DFT results

crystal & system & functional & remark & result \\
\hline
amorphous In-Ga-Zn-O (In:Ga:Zn = 3:1:1) & O atom (of a hydroxyl; neighbours In at 2.28 Å (which has 6 O), In at 2.30 Å (6 O), In at 2.31 Å (6 O); H at 0.977 Å; 0.98 Å from the defect) at interstitial H (charge +1; as a hydroxyl; nearest metals In at 2.6 Å, Zn at 2.7 Å, In at 2.7 Å, Ga at 2.7 Å and In at 2.8 Å), 1 eV broadening, energy scale calibrated to ZnO's measured peak & r²SCAN with half a core hole & not checked against measurements; a learned potential made the glass & O K-edge σ_abs at peak 1 of 2 1.05 Mb; O K-edge absorption cross section at the 2nd of 2 peaks 1.08 Mb \\
amorphous SiO2 surface with an OH density of 4.1 nm⁻² & reaction [C4H10O2Si]H* + RuO4 → [C4H10O2Si]ORuO2(OH)* at a full inhibitor layer of butyltrihydroxysilane (bound by Si(nBu)(OH)3 + H* → SiC4H11O2* + H2O; 2.8 per nm²), 1.45 nm² cell & rev-vdW-DF2//r²SCAN+rVV10 & not checked against measurements; one patch of a glass that a learned potential made; the slab has a lower form & ΔE‡ relative to the separated reactants 0.78 eV; ΔE‡ (from the adsorbed state) 1.10 eV; reaction energy with the products still adsorbed, referenced to the separated reactants -0.56 eV \\
interstitial hydrogen in amorphous indium zinc oxide (In:Zn = 1:5) & 150-atom sample no. 5, Fermi level at the conduction band minimum, against ½H2 & HSE06 & a learned potential made the glass; not checked against measurements & E_form (q = +1, most stable site) -1.00 eV; ΔE_f(q = -1) at the lowest-energy site, with q = -1 limited to the hydride 0.79 eV \\
single gas-phase pair of neutral Al and Tl atoms & lowest electronic state found, relative to the separate atoms & scalar-relativistic MP2 & not checked against measurements; lacks spin-orbit coupling, which matters here & energy relative to the separated atoms at R = 1.6 Å 10.82 eV; energy relative to the separated atoms at R = 1.8 Å 4.366 eV; energy relative to the separated atoms at R = 2 Å 1.265 eV; energy relative to the separated atoms at R = 2.2 Å -0.206 eV; energy relative to the separated atoms at R = 2.4 Å -0.862 eV \\
the aqueous cleavage of the Si-O bond of SiF2-O in the ring SiF2O(SiH2O) (a cluster model of strained SiO2) by HF & 3 further explicit waters, etchant at 1 mol/L, associative path & LC-ωPBE-D3(BJ)/SMD//B3LYP-D4 & this method missed its lab check; rough, as its top isn't a saddle & largest free energy barrier at 25 °C measured from the reactants or any preceding minimum 37.7 kJ/mol; log10 of the per-bond transition state theory rate in s⁻¹ at 25 °C in 1 M etchant 6.2 \\
[Cd(H2O)7]²⁺ = [Cd(OH)(H2O)5]⁺ + H2O + H⁺ (aqueous) & - & ωB97M-V/C-PCM//B3LYP-D4 with no outer waters and a literature proton hydration energy & the same calculation in ωB97M-V/SMD missed its lab check & pKa (25 °C) 6.6 \\
brookite TiO2 with 2 La for Ti and 1 O vacancy in 16 formula units & lowest arrangement found, stress-free & HSE06 on r²SCAN+rVV10 geometries & the same calculation in r2SCAN+rVV10 missed its lab check; the rutile cell is partly reconstructed; the rutile cell can't hold a distortion that may lower it; the brookite cell is partly reconstructed; these methods wrongly put other TiO2 phases below rutile; the brookite cell's phonons weren't tested & total energy with respect to the rutile phase -56.7 meV per formula unit \\
wurtzite GaN & O substituting for N neighboring a Ga vacancy (ON–VGa), charge +1, spin 3/2, about Cs symmetry, nucleus: Ga with 4 N at 1.93 to 1.95 Å, 1.94 Å from the atom with the most spin, mean of 2 alike & DD-PBE0 on HSE06 geometries & a state with opposed spins is lower; the ground state is unsure; the isotropic part lacks core polarization & ⁶⁹Ga isotropic hyperfine coupling -32.7 MHz; ⁶⁹Ga anisotropic hyperfine parameter b (A∥ = a + 2b) 0.34 MHz \\